{"compound": "In3Al3GaP2As5", "space_group": "#8", "method": "HSE06", "mean nearest-neighbour (NN) distance of aluminum for a coordination number of 4 [angstrom]": 2.462, "mean nearest-neighbour (NN) distance of gallium for a coordination number of 4 [angstrom]": 2.458}